Computed values

Task: estimate the B3LYP-D4/C-PCM with 12 explicit outer waters result for aqueous-phase [Ce(C$_3$H$_2$O$_4$)$_2$(H$_2$O)$_4$]− (square antiprismatic, doublet, ligand bound by 4 carboxyl O; ligand, in any protonation state: malonate).
Answer: average Ce–O(carboxyl) bond length 2.473 Å, average cerium–water bond length 2.634 Å, number of hydrogen bonds donated to outer-sphere water molecules 6 and hydrogen-bond number N$_{HB}$ (donor: outer waters, acceptor: solute) 12